Calculated properties

| Compound | Space group | Case | Theory | Remark | Apparent carrier density from the size of the mean Hall coefficient at 295 K [×10²² cm⁻³] | Hall mobility at 295 K per nm of mean free path [cm²/(V s)] |
|---|---|---|---|---|---|---|
| RuLaGe | P4/nmm | crystal structure from r2SCAN | r²SCAN + spin-orbit coupling + Boltzmann transport with a constant mean free path | the same calculation in r2SCAN missed its lab check | 3.72 | 1.02 |
| Li4Ba3Bi4 | Immm | r2SCAN structure, axes a < b < c | r²SCAN + Boltzmann transport with a constant mean free path | this method missed its lab check; without dispersion, so weakly bound layers or chains may lie too far apart; so anisotropic that a polycrystal's value can lie far from the mean | 0.0490 | 10.1 |
| C15 Cu₂Mg | - | crystal structure from r2SCAN | HSE06 + Boltzmann transport with a constant mean free path | the same calculation in r2SCAN missed its lab check | 5.31 | 1.52 |
| PbPdCa | Pnma | r2SCAN-optimized geometry with lattice parameters b < a < c | LAK + Boltzmann transport with a constant mean free path | the same calculation in r2SCAN missed its lab check | 2.82 | 1.09 |
| TiNiAs | Pnma | r2SCAN structure, axes b < a < c | r²SCAN + Boltzmann transport with a constant mean free path | this method missed its lab check; the bands' parts of the mean Hall coefficient nearly cancel, so unequal scattering could change even its sign | 6.63 | 0.448 |
| Sn₄Au₃Li | P6₃mc | crystal structure from r2SCAN | LAK + Boltzmann transport with a constant mean free path | the same calculation in r2SCAN missed its lab check; so anisotropic that a polycrystal's value can lie far from the mean | 2.28 | 1.36 |
| Al₃Os₂ | I4/mmm | crystal structure from r2SCAN | HSE06 + Boltzmann transport with a constant mean free path | the same calculation in r2SCAN missed its lab check; so anisotropic that a polycrystal's value can lie far from the mean | 2.16 | 1.63 |
| Hf5Ir3 | P63/mcm | r2SCAN structure | PBEsol + Boltzmann transport with a constant mean free path | the same calculation in r2SCAN missed its lab check; so anisotropic that a polycrystal's value can lie far from the mean | 2.60 | 1.26 |
| Hf9Ni11 | I4/m | r2SCAN structure | r²SCAN + Boltzmann transport with a constant mean free path | this method missed its lab check; the bands' parts of the mean Hall coefficient nearly cancel, so unequal scattering could change even its sign | 1.46 | 1.89 |
| Ca3Ni7B2 | R-3m | r2SCAN structure | HSE06 + Boltzmann transport with a constant mean free path | the same calculation in r2SCAN missed its lab check; so anisotropic that a polycrystal's value can lie far from the mean | 0.312 | 5.33 |
| Chevrel phase Mo₆LiS₈ | - | crystal structure from r2SCAN | r²SCAN + Boltzmann transport with a constant mean free path | this method missed its lab check; the bands' parts of the mean Hall coefficient nearly cancel, so unequal scattering could change even its sign | 6.13 | 0.308 |
| Pt₉Sc₅Si₇ | P6̄ | crystal structure from r2SCAN | r²SCAN + Boltzmann transport with a constant mean free path | this method missed its lab check; so anisotropic that a polycrystal's value can lie far from the mean | 0.553 | 1.63 |
| Al₅Mo | P6₃22 | crystal structure from r2SCAN | HSE06 + Boltzmann transport with a constant mean free path | the same calculation in r2SCAN missed its lab check | 2.59 | 0.926 |
| Ba2Bi3 | Immm | r2SCAN structure, axes a < b < c | HSE06 + Boltzmann transport with a constant mean free path | the same calculation in r2SCAN missed its lab check; without dispersion, so weakly bound layers or chains may lie too far apart; so anisotropic that a polycrystal's value can lie far from the mean | 0.562 | 4.07 |
| Lu4PdGa12 | Im-3m | r2SCAN structure | HSE06 + Boltzmann transport with a constant mean free path | the same calculation in r2SCAN missed its lab check | 4.95 | 0.428 |
| BaPtSi | P213 | r2SCAN structure | HSE06 + Boltzmann transport with a constant mean free path | the same calculation in r2SCAN missed its lab check | 0.441 | 3.21 |
| PdLi₃ | Fm3̄m | crystal structure from r2SCAN | PBEsol + Boltzmann transport with a constant mean free path | the same calculation in r2SCAN missed its lab check | 2.37 | 2.01 |
| NiAs-type IrSb | - | crystal structure from r2SCAN | HSE06 + Boltzmann transport with a constant mean free path | the same calculation in r2SCAN missed its lab check; the lattice has imaginary phonons at 295 K in one or more functionals | 27.1 | 0.226 |
| Pd₃Ca₂Ge | R3̄m | crystal structure from r2SCAN | r²SCAN + Boltzmann transport with a constant mean free path | this method missed its lab check; the bands' parts of the mean Hall coefficient nearly cancel, so unequal scattering could change even its sign | 2.70 | 1.12 |
| GaMg₂ | P6̄2c | crystal structure from r2SCAN | r²SCAN + spin-orbit coupling + Boltzmann transport with a constant mean free path | the same calculation in r2SCAN missed its lab check | 7.79 | 0.389 |
| HfRuSi | P-62m | r2SCAN structure | r²SCAN + spin-orbit coupling + Boltzmann transport with a constant mean free path | the same calculation in r2SCAN missed its lab check; so anisotropic that a polycrystal's value can lie far from the mean | 1.33 | 3.04 |
| Pt₂Mo | Immm | r2SCAN-optimized geometry with lattice parameters a < b < c | r²SCAN + Boltzmann transport with a constant mean free path | this method missed its lab check; the lattice has imaginary phonons at 295 K in one or more functionals; so anisotropic that a polycrystal's value can lie far from the mean | 5.94 | 1.25 |
| SnPd₂Y | Fm3̄m | crystal structure from r2SCAN | PBEsol + Boltzmann transport with a constant mean free path | the same calculation in r2SCAN missed its lab check; the lattice has imaginary phonons at 295 K in one or more functionals | 2.01 | 2.21 |
| shandite-type Sn₂Ni₃S₂ | R3̄m | crystal structure from r2SCAN | HSE06 + Boltzmann transport with a constant mean free path | the same calculation in r2SCAN missed its lab check | 3.19 | 1.19 |
| ZnNi₃La₃ | Cmcm | r2SCAN-optimized geometry with lattice parameters a < b < c | HSE06 + Boltzmann transport with a constant mean free path | the same calculation in r2SCAN missed its lab check | 2.80 | 1.10 |
| full-Heusler Ga₂IrLi | - | crystal structure from r2SCAN | r²SCAN + Boltzmann transport with a constant mean free path | this method missed its lab check | 15.6 | 0.483 |
| Ni3Ti-type Pd₃Ti | - | crystal structure from r2SCAN | HSE06 + Boltzmann transport with a constant mean free path | the same calculation in r2SCAN missed its lab check | 0.740 | 2.24 |
| Nb₄BaO₆ | P4/mmm | crystal structure from r2SCAN | r²SCAN + spin-orbit coupling + Boltzmann transport with a constant mean free path | the same calculation in r2SCAN missed its lab check | 8.23 | 0.309 |
| eta-Ni₃Ti | P6₃/mmc | crystal structure from r2SCAN | HSE06 + Boltzmann transport with a constant mean free path | the same calculation in r2SCAN missed its lab check | 2.96 | 0.520 |
| Al₃Pd₅ | Pbam | at the r2SCAN equilibrium geometry, lattice constants ordered c < a < b | LAK + Boltzmann transport with a constant mean free path | the same calculation in r2SCAN missed its lab check | 1.58 | 2.27 |
| Heusler InAg₂Li | - | crystal structure from r2SCAN | r²SCAN + Boltzmann transport with a constant mean free path | this method missed its lab check | 9.72 | 0.675 |
| Sn₂Ru | I4/mcm | crystal structure from r2SCAN | HSE06 + Boltzmann transport with a constant mean free path | the same calculation in r2SCAN missed its lab check | 3.94 | 1.43 |